Computed values

r²SCANh predicts that a neutral vacant O site (Va_{O}) (site 3 of 3) in Cd2UO5 (C2/c) (32-atom cell) has a calculated widest gap near the Fermi level of 1.948 eV and a calculated gap between filled and empty levels of 1.948 eV.